Calculations on an In atom (bonded to 4 O; 2.60 Å from the defect) at interstitial H (charge +1; as a hydroxyl; nearest metals In at 2.5 Å, In at 2.6 Å, In at 2.7 Å, Zn at 2.9 Å and Ga at 3.2 Å) in low-density a-InGaZnO₄ (ρ = 4.75 g/cm³) with r²SCAN (remark: such values missed their lab check, which had only other elements; a learned potential made the glass) yield a quadrupole coupling C_Q of ¹¹⁵In of 325 MHz and a field-gradient asymmetry η of 0.43.